First-principles data

Q: What does r²SCAN+rVV10 give for trigonal phosphorus pentasulfide (#157)?
A: The computed least direct gap is 2.36 eV.

Q: What does HSE06 give for KBa4Bi3O (I4/mcm)?
A: The computed least direct gap is 1.43 eV.

Task: estimate the HSE06 result for orthorhombic vanadium monoxide (#59).
Answer: computed least direct gap 3.60 eV, density 5.64 g/cm³ and energy above competing phases -39 meV/atom
In experiments on VO (Fm-3m), the density is 5.55 g/cm³ (298 K).

Task: estimate the HSE06 result for hexagonal Te2Se (#186).
Answer: computed least direct gap 0.85 eV

Q: What does HSE06+D3 give for orthorhombic ErH2(BH4) (#50) (remark: 4f levels left out)?
A: The computed least direct gap is 1.09 eV.

Q: What does HSE06 give for tetragonal MgMn2N2 (#137)?
A: The computed least direct gap is 1.86 eV.

Q: What does HSE06 give for orthorhombic KLaGe (#62)?
A: The computed least direct gap is 1.04 eV and the computed band gap with spin-orbit coupling is 1.04 eV.

Task: estimate the HSE06 result for orthorhombic Mn2MoF7 (#20).
Answer: computed least direct gap 3.85 eV, computed band gap with spin-orbit coupling 3.82 eV, density 4.15 g/cm³ and energy above competing phases 27 meV/atom

Q: What does HSE06 give for tetragonal VBO4 (#141)?
A: The computed least direct gap is 2.43 eV.

Task: estimate the HSE06 result for monoclinic NiFe2SiO6 (#12).
Answer: computed least direct gap 3.10 eV and density 4.82 g/cm³

Task: estimate the r²SCAN+rVV10 result for orthorhombic BiScTe3 (#70).
Answer: computed least direct gap 0.71 eV

Task: estimate the HSE06 result for Mn3MoO6 (R3).
Answer: computed least direct gap 1.95 eV